CrTiH5 (Immm); PBEsol+DMFT; maximum long-time d-shell magnetic moment in the paramagnetic phase: 3.727 Bohr magnetons; largest equal-time local magnetic moment of any d shell: 3.888 Bohr magnetons
HfMnRhNi (F-43m, no. 216); PBEsol+DMFT; maximum long-time d-shell magnetic moment in the paramagnetic phase: 3.765 Bohr magnetons; largest equal-time local magnetic moment of any d shell: 3.882 Bohr magnetons
TiPt2Al4 (R-3m, no. 166); PBEsol+DMFT; maximum long-time d-shell magnetic moment in the paramagnetic phase: 0.604 Bohr magnetons; largest equal-time local magnetic moment of any d shell: 1.746 Bohr magnetons; quasiparticle mass renormalization: 1.370
Co2Cu4AgAl (Pmm2); PBEsol+DMFT; maximum long-time d-shell magnetic moment in the paramagnetic phase: 1.210 Bohr magnetons; largest equal-time local magnetic moment of any d shell: 1.681 Bohr magnetons; quasiparticle mass renormalization: 2.688
TiGa12 (Im-3, no. 204); PBEsol+DMFT; maximum long-time d-shell magnetic moment in the paramagnetic phase: 0.224 Bohr magnetons; largest equal-time local magnetic moment of any d shell: 1.665 Bohr magnetons; quasiparticle mass renormalization: 1.067
CaSc2Ni (P4/mmm, no. 123); PBEsol+DMFT; maximum long-time d-shell magnetic moment in the paramagnetic phase: 0.085 Bohr magnetons; largest equal-time local magnetic moment of any d shell: 1.028 Bohr magnetons; quasiparticle mass renormalization: 1.068
CrN2 (P63/mmc, no. 194); PBEsol+DMFT; maximum long-time d-shell magnetic moment in the paramagnetic phase: 0.000 Bohr magnetons; largest equal-time local magnetic moment of any d shell: 1.827 Bohr magnetons
Co3Ni5 (I-4m2, no. 119), keeping the Rh3Ni5 lattice; PBEsol+DMFT; maximum long-time d-shell magnetic moment in the paramagnetic phase: 1.523 Bohr magnetons; largest equal-time local magnetic moment of any d shell: 1.848 Bohr magnetons; quasiparticle mass renormalization: 3.913